DFT results

Q: What does RPBE//rev-vdW-DF2 give for the reaction Rh(CH2CHCH2)3* → Rh(CH2CHCH2)2* + CH2CHCH2* on Rh(111) precovered with 1.9 CH2CHCH2 per nm² (1.57 nm² cell) (remark: the barrier may be far too high, as the path may not begin at the reactant's lowest pose; DFT didn't follow the whole path; the reactant is unbound in this method, so this means little)?
A: The transition-state energy relative to the adsorbed reactant is 0.17 eV.